We ran r2SCAN on HSE06 geometries on F on N's site in wurtzite GaN (P63mc) (charge +1, spin 1/2, about Cs symmetry, nucleus: Ga with 3 N at 1.90 to 1.91 Å and 1 F at 2.07 Å, 3.44 Å from the atom with the most spin, mean of 2 alike) (remark: this charge is never the stable one) and found that its ⁶⁹Ga quadrupole coupling constant is 74.5 MHz and its atomic spin population (Voronoi partitioning) is 0.033 electrons.